Computed values

At the r2SCAN meta-GGA level, CuAgGa2Br8 (C2) (at 4.5 GPa) shows a calculated band gap of 2.24 eV.

According to SCAN, antiperovskite Ti3InN ([001] axis strained uniaxially by +4.5%) has a uniaxial stress, positive in tension of 1.930 GPa.

According to HSE06 hybrid DFT, TiVGe (I4/mmm, No. 139) has an energy of formation of -0.68 eV/atom.

According to DFT (PBEsol), wolframite-type scandium orthotantalate ([100] axis strained uniaxially by -1%) has a volume of 11.5 Å³/atom.

At the r2SCAN meta-GGA level, CaNiF6 (R-3, No. 148) ([1-100] axis strained uniaxially by +3%) shows a volume of 12.9 Å³/atom.

According to SCAN+rVV10, Sn2In2STe4 (P-3m1, No. 164) has a volume of 30.0 Å³/atom.

According to r2SCAN meta-GGA, Pb4Sn2S3Se3 (C2/m, No. 12) has an energy of formation of -0.59 eV/atom.

According to HSE06 hybrid DFT, Sr2Zn3CdO6 (C2, No. 5) has a volume of 13.1 Å³/atom.

According to PBEsol+D3(BJ), CsKAgAs (Ama2, No. 40) has a volume of 30.1 Å³/atom.

According to r2SCAN+D3(BJ), LaYTa2O8 (P2, No. 3) has a mean electronic relative permittivity of 4.327 and a long-wavelength refractive index (mean over directions) of 2.080.

According to MS0, Ca3Hf3Sb2P4 (P-1, No. 2) (remark: doubtful: it includes the strain energy of another functional's geometry) has an energy of formation of -1.06 eV/atom.

At the r2SCAN+rVV10 level, SnGe3S3Te (Pm) shows a volume of 24.0 Å³/atom.

At the DFT (PBEsol) level, SrGeBr (R-3m, No. 166) (remark: doubtful: it relaxed to a cell whose proportions differ from the given one's by over 8%) shows an energy of formation of -1.36 eV/atom.

According to HSE06 hybrid DFT, CaIr2SiGe (I4mm, No. 107) has a bulk modulus of 143 GPa.

At the SevenNet-l3i5 (machine-learned potential) level, BeZnPbTe3 (Cc) shows a lowest optical phonon at the zone centre (negative if imaginary) of 24.26 cm⁻¹.

According to DFT (PBEsol), YSc6AlN8 (Cmmm, No. 65) has a lowest optical phonon at the zone centre (negative if imaginary) of 154.3 cm⁻¹.

According to DFT (PBEsol), NbGaF6 (P312, No. 149) (remark: doubtful) has a birefringence (extraordinary less ordinary index) of 0.056.

At the DFT (PBEsol) level, TiAg2Sb (P4/mmm) (on the lattice of TiCu2Sb) shows a resistivity from phonons at 300 K (in the basal plane) of 9.045 μΩ cm, a resistivity from phonons at 300 K (along c) of 14.26 μΩ cm, an electron-phonon coupling constant λ of 0.143 and an electrons' mean free path at 300 K of 14.08 nm.

According to DFT (PBEsol), stannite-type copper zinc tin selenide ([110] axis strained uniaxially by -2.4%) has a lattice constant a of 5.596 Å, a lattice constant c of 11.47 Å, a density of 5.798 g/cm³, a mean distance to the nearest neighbour of 2.410 Å, a shortest distance from Sn to its first shell of neighbours of 2.581 Å and a longest distance from Sn to its first shell of neighbours of 2.592 Å. Experiment gives unstrained Cu2ZnSnSe4 (stannite, I-42m) a = 5.688, c = 11.341 Å (300 K) and a density of 5.67 g/cm³ (298 K).

At the PET-OMat-S (machine-learned potential) level, Hf2ZrInC (P4/mmm, No. 123) shows a volume of 18.7 Å³/atom.

According to r2SCAN meta-GGA, Si3GeO8 (Pmmm, No. 47) has a lowest optical phonon at the zone centre (negative if imaginary) of 203.3 cm⁻¹, a mean electronic relative permittivity of 3.420 and a long-wavelength refractive index (mean over directions) of 1.849.

According to rVV10, Zr4C2SbTe (P-6m2, No. 187) has a volume of 18.6 Å³/atom.

At the r2SCAN+rVV10 level, PtMnTe4 (P2/m, No. 10) (remark: not the ground state) shows a mean distance from the Pt site to its 6 nearest neighbours of 2.698 Å.

According to r2SCAN meta-GGA, CaMg2P2 (P-3m1, No. 164) has a volume of 21.5 Å³/atom.

At the HSE06 hybrid DFT level, VPd2Zn (P4/mmm, No. 123) (with the lattice vectors of VNi2Zn) shows a density of states within about 0.2 eV of the Fermi level of 0.321 states/eV per atom and a mean Fermi velocity of 6.664 10⁵ m/s.

According to r2SCAN meta-GGA, Ba2CuAu (P63/mmc) (remark: without LO-TO splitting) has a top optical phonon of 134 cm-1.

At the PET-OMat-S (machine-learned potential) level, AgGa2Ge (P4/mmm) (remark: doubtful: it relaxed to a cell whose proportions differ from the given one's by over 8%) shows an elastic constant C11 of 61.71 GPa, an elastic constant C12 of 51.43 GPa, an elastic constant C13 of 50.51 GPa, an elastic constant C33 of 106.8 GPa and an elastic constant C44 of -1.72 GPa.

At the DFT (PBEsol) level, Al7As2Sb5 (R3m, No. 160) shows an elastic constant C13 of 31.37 GPa, an elastic constant C33 of 112.4 GPa, an elastic constant C44 of 27.36 GPa, a Poisson's ratio (Hill average) of 0.271, a Vickers hardness (empirical estimate) of 4.676 GPa and a longitudinal speed of sound in a polycrystal of 4.897 km/s.

At the r2SCAN meta-GGA level, ZrGeSb (P4/nmm, No. 129) ([001] axis strained uniaxially by -1%) shows a density of states within about 0.2 eV of the Fermi level of 0.321 states/eV per atom, an energy relative to the unstrained cell of 1.261 meV/atom and a uniaxial stress, positive in tension of -1.948 GPa.

According to r2SCAN meta-GGA, Ta2NbAu (P4/mmm, No. 123) has a density of states within about 0.4 eV of the Fermi level of 0.833 states/eV per atom.

At the r2SCAN+D3(BJ) level, Te4Sb3AsSe2 (Cm, No. 8) shows a calculated band gap of 0.37 eV.

At the DFT (PBEsol) level, monoclinic tungstia (P2_1/c, No. 14) ([100] axis strained uniaxially by -1%) shows a calculated band gap of 1.40 eV. Experimentally, unstrained WO3 (P21/c) has a band gap of 2.8 eV (approximate).